HSE06 predicts that the complex formed by lithium at the gallium position and silicon at the gallium position in monoclinic Ga₂O₃ (charge 0, spin 1/2, on the Ga site with 4 O at a mean 1.84 Å and the Ga site with 4 O at a mean 1.84 Å, about C1 symmetry, nucleus: Ga with 4 O at 1.81 to 1.89 Å, 1.89 Å from the atom with the most spin) (remark: the isotropic part lacks core polarization) has a gallium-69 hyperfine parameter along the principal axis of weakest coupling of -80.3 MHz, a middle principal value of A(⁶⁹Ga) by magnitude of -83.4 MHz and a ⁶⁹Ga A-tensor eigenvalue of largest magnitude of -85.6 MHz.
HSE06 gives Fe on Ga's site next to Ge on Ga's site in wurtzite GaN (space group P63mc) (charge 0, spin 2, about C1 symmetry, nucleus: Ga with 4 N at 1.92 to 1.96 Å, 3.15 Å from the atom with the most spin, the higher in isotropic coupling's size of 2 such) (remark: the isotropic part lacks core polarization) a gallium-69 hyperfine parameter along the principal axis of weakest coupling of 9.07 MHz, a middle principal value of A(⁶⁹Ga) by magnitude of 9.90 MHz and a ⁶⁹Ga A-tensor eigenvalue of largest magnitude of 11.8 MHz.
HSE06 gives Cd on Ga's site next to a vacancy of P in zinc-blende GaP (space group F-43m) (charge +1, spin 1/2, about Cs symmetry, nucleus: Ga with 4 P at 2.36 to 2.39 Å, 3.68 Å from the atom with the most spin, mean of 2 alike, the lower in isotropic coupling's size of 2 such) (remark: this charge is never the stable one; the isotropic part lacks core polarization) a gallium-69 hyperfine parameter along the principal axis of weakest coupling of 14.4 MHz, a middle principal value of A(⁶⁹Ga) by magnitude of 14.7 MHz and a ⁶⁹Ga A-tensor eigenvalue of largest magnitude of 20.3 MHz.
HSE06 predicts that the complex formed by an arsenic-on-gallium antisite defect and boron at the gallium position in GaAs (charge +1, spin 1/2, about Cs symmetry, nucleus: Ga with 4 As at 2.45 to 2.46 Å, 10.52 Å from the atom with the most spin) (remark: the isotropic part lacks core polarization) has a gallium-69 hyperfine parameter along the principal axis of weakest coupling of 44.8 MHz, a middle principal value of A(⁶⁹Ga) by magnitude of 45.2 MHz and a ⁶⁹Ga A-tensor eigenvalue of largest magnitude of 51.0 MHz.